Calculated properties

r2SCAN meta-GGA gives Ag1 Sc5 Se8 (space group F-43m) a hole eff. mass (directional harmonic avg.) of 0.680 m₀.

r2SCAN meta-GGA gives Sr2Mn4Si3Ge (space group Amm2) a formation energy from the elements of -0.41 eV atom⁻¹.

r2SCAN meta-GGA predicts that a sheet of Pd2Te2SeS (space group P3m1) (3 layers) (remark: doubtful) has a work function φ of 6.14 eV.

HSE06 hybrid DFT predicts that Cd1 K1 Na1 Pb1 S4 (space group C2) has a median optical transition energy of 6.229 eV.

r2SCAN meta-GGA predicts that a (100) slab of As2 Ga1 In3 Sb2 (space group C2/m) (film 20.1 angstroms in thickness) has a density of electronic states g(E) within roughly 0.2 eV on either side of the Fermi level of 0.481 states/eV per atom.

HSE06 hybrid DFT gives a (11-20) thin film of Co2 Ni1 Si3 (~8 Å thick ({110} of the parent cubic lattice), outermost Co replaced by Pd) a computed band gap of 0.00 eV.

DFT-LDA predicts that a sheet of ScOBr (space group Pmmn) (3 layers) has a valence band maximum below the vacuum level of 7.42 eV.

HSE06 hybrid DFT gives a (010) slab of Mg1 Pb2 Se4 Sn1 (space group C2/m) (film 4.2 angstroms in thickness) a computed minimum direct energy gap of 2.543 eV.

DFT (PBEsol) predicts that Ba5SrTa2N6 (space group Amm2) has a hole eff. mass (directional harmonic avg.) of 1.227 m₀.

r2SCAN meta-GGA predicts that an Au dopant on a Cu site (Au(Cu)) (next to 4 Cr and 8 Pt) in Cr1 Cu3 Pt4 (space group C2/m) (1 out of 12) (remark: doubtful: the average over energy may be far from the value at the Fermi level itself, and can even change the other way) has a spin polarization near EF of 25.69 %.

r2SCAN+rVV10 gives MnNiSTe (space group R3m) a formation energy from the elements of -0.57 eV atom⁻¹.

mBJ gives a Sb dopant on a Bi site (Sb(Bi)) in Bi1 K1 Li6 O6 (space group R-3m) (1 out of 4) a computed width of the largest electronic gap close to EF of 3.250 eV and a computed occupied-unoccupied gap of 3.250 eV.

HSE06 hybrid DFT predicts that a (110) slab of Cu1 Fe2 Zr3 (space group P4/mmm) (film 4.4 angstroms in thickness) has a work function φ of 3.72 eV.

r2SCAN+SOC gives a (110) slab of Au1 Ga1 Zn2 (space group P4/mmm) (film 4.9 angstroms in thickness) a density of electronic states g(E) within roughly 0.2 eV on either side of the Fermi level of 0.294 states/eV per atom.

DFT-LDA predicts that a Se dopant on a P site (Se(P)) (site 4 of 6) in Al2 Ga1 P3 (space group Pm) (1 out of 12) (remark: doubtful: it includes the strain energy of another functional's geometry) has an energy of substitution of 0.51 eV.

r2SCAN+SOC gives a (11-20) slab of Ba1 Pt1 Sr1 Zn1 (space group R3m) (film 4.4 angstroms in thickness) a density of electronic states g(E) within roughly 0.2 eV on either side of the Fermi level of 0.366 states/eV per atom.

DFT (PBEsol) predicts that La2Ni2Ga (space group P4/mbm) has a density of electronic states g(E) within roughly 0.4 eV on either side of the Fermi level of 0.703 states/eV per atom.

DFT (PBEsol) gives the (001) surface of CoNi2 (space group Immm) (7.3 Å film) a specific surface energy of 2.76 J/m^2.

DFT (PBEsol) predicts that CsLaTe2 (space group R3m) (remark: doubtful) has a hole eff. mass (directional harmonic avg.) of 0.583 m₀.

HSEsol gives Cd1 Se1 (space group P42/mnm) a computed band gap of 1.53 eV. In experiments on Cd1 Se1 (hexagonal, P63mc), the band gap is 1.74 eV.

rSCAN gives a free-standing 2D crystal of Se2 Si1 (space group P-4m2) (number of layers: 3) a hole eff. mass (directional harmonic avg.) of 0.521 m₀.

PET-OMAD-S (machine-learned potential) predicts that SrAg2Te2 (space group I4/mmm) (remark: without LO-TO splitting) has a highest phonon wavenumber at q = 0 (without LO–TO splitting) of 126 cm-1.

r2SCAN meta-GGA gives tetragonal Ru2Si3 (space group P-4c2) a hole eff. mass (directional harmonic avg.) of 0.393 m₀. Experimentally, Ru2Si3 (orthorhombic, Pbcn) has a hole mass of 7.5 m_e (Hall mobility and Seebeck).

r2SCAN meta-GGA gives a (010) film of Mg2Zn3Al2 (about 10 Å thick (on the ordered crystal's own axes), with Cd for the outermost Mg) a work function φ of 4.42 eV.